According to LAK, Nb$_{3}$Al$_{2}$ in P4/mbm, tetragonal (under 10 GPa pressure) has a reflectance at 589 nm of 49.30 %, a refractive index at 589 nm of 3.502, an extinction coefficient at 589 nm of 2.713, a refractive index at 193 nm of 1.360 and an extinction coefficient at 193 nm of 2.084.
At the r2SCAN meta-GGA level, W2C in P-31m (-1% biaxial strain in the (11-20) plane) shows a reflectance at 589 nm of 51.25 %, a refractive index at 589 nm of 3.376, an extinction coefficient at 589 nm of 2.924, a refractive index at 193 nm of 2.195 and an extinction coefficient at 193 nm of 2.241.
At the rev-vdW-DF2 level, ZnAl$_{2}$GeO$_{6}$ in P$\bar{3}$m1, trigonal shows a reflectance at 589 nm of 9.573 %, a refractive index at 589 nm of 1.895, an extinction coefficient at 589 nm of 0.036, a refractive index at 193 nm of 2.149 and an extinction coefficient at 193 nm of 0.429.
According to DFT (PBEsol), Sr2YRuO6 in C2/m has a reflectance at 589 nm of 26.19 %, a refractive index at 589 nm of 2.929, an extinction coefficient at 589 nm of 0.660, a refractive index at 193 nm of 2.520 and an extinction coefficient at 193 nm of 0.961.
At the DFT (PBEsol) level, Zr$_{6}$InSi in P$\bar{6}$m2, hexagonal shows a reflectance at 589 nm of 56.98 %, a refractive index at 589 nm of 3.146, an extinction coefficient at 589 nm of 3.473, a refractive index at 193 nm of 1.372 and an extinction coefficient at 193 nm of 2.465.
According to DFT (PBEsol), In$_{5}$BAs$_{6}$ in Pm, monoclinic (+1% biaxial strain parallel to (001)) has a reflectance at 589 nm of 40.01 %, a refractive index at 589 nm of 3.933, an extinction coefficient at 589 nm of 1.375, a refractive index at 193 nm of 0.995 and an extinction coefficient at 193 nm of 2.357.
According to SOGGA, MgSnS$_{2}$ in P4/nmm, tetragonal (lattice fixed to that of MgSnSe$_{2}$) has a reflectance at 589 nm of 38.82 %, a refractive index at 589 nm of 4.027, a refractive index at 193 nm of 1.946 and an extinction coefficient at 193 nm of 1.833.
In experiments on unstrained MgGeO3 (phase not stated), the refractive index is 1.741 (at 589 nm, least principal value). According to HSE06+BSE, post-perovskite MgGeO3 in Cmcm (+2% biaxial strain in the (100) plane) has a reflectance at 589 nm of 10.29 % and a refractive index at 589 nm of 1.945.